Simulation summary

Bi2SnO6 (P312), compare: mixture by LDA against the same mixture relaxed again → LDA energy relative to the mixture of competing phases 60 meV per atom
MoB2O6 (P1), compare: mixture by LDA against the same mixture relaxed again → LDA energy relative to the mixture of competing phases 59 meV per atom
Ba2CaRuSb3 (P1), compare: mixture by LDA against the same mixture relaxed again → LDA energy relative to the mixture of competing phases 73 meV per atom
Ba3NiPd5 (P-3m1), compare: mixture by LDA against the same mixture relaxed again → LDA energy relative to the mixture of competing phases 15 meV per atom
ScCr2Zn (P4/nmm), compare: mixture by LDA against the same mixture relaxed again → LDA energy relative to the mixture of competing phases 152 meV per atom
Zr2AgB3 (R-3m), compare: mixture by LDA against the same mixture relaxed again → LDA energy relative to the mixture of competing phases 48 meV per atom
YPt4In (F-43m), compare: mixture by LDA against the same mixture relaxed again → LDA energy relative to the mixture of competing phases 35 meV per atom
TiRu3O6 (R3), compare: mixture by LDA against the same mixture relaxed again → LDA energy relative to the mixture of competing phases 189 meV per atom
Be2B6O11 (P-1), compare: mixture by LDA against the same mixture relaxed again → LDA energy relative to the mixture of competing phases 10 meV per atom
Ir2Zn3Sn5 (C2/c), compare: mixture by LDA against the same mixture relaxed again → LDA energy relative to the mixture of competing phases -19 meV per atom
Ba3TeS2 (Pnma), compare: mixture by LDA against the same mixture relaxed again → LDA energy relative to the mixture of competing phases 36 meV per atom
B5C2N5 (P3m1), compare: mixture by LDA against the same mixture relaxed again → LDA energy relative to the mixture of competing phases 18 meV per atom